Formula  Case  Theory  Remark  Minimum E_seg with respect to an equivalent bulk NiSi site (negative if bound) [eV]
substitutional Ti (Ni site) at the (011) twin boundary of NiSi in the MnP structure  GB solute coverage = 1.51 atoms nm⁻²  r2SCAN  not checked against measurements  -0.38